Computed values

Crystal  System  Method  Remark  Switching barrier [meV per 8-atom cell]
single-layer NbOCl₂ with the NbOI₂-type structure  at +2% strain along the halogen-bridged axis with the other axis held, uniform polarization reversal at fixed lattice  HSE06 on r²SCAN+rVV10 geometries  not checked against measurements; not at this method's own saddle  38.77